Computed values

amorphous Hf62Sr38 oxynitride with 21% N | DFT-r2SCAN (remark: a learned potential made the glass) | zero-frequency dielectric constant: 16.7
amorphous 26.6In2O3–30.4SnO2–27.8HfO2–15.2ZnO (mol%) | DFT-r2SCAN (remark: a learned potential made the glass) | zero-frequency dielectric constant: 16.2
amorphous Si0.65Y0.35O0.661N0.776 | DFT-r2SCAN (remark: a learned potential made the glass) | zero-frequency dielectric constant: 12.4
amorphous 40HfO2–36BaO–24TiO2 (mol%) | DFT-r2SCAN (remark: a learned potential made the glass) | zero-frequency dielectric constant: 17.1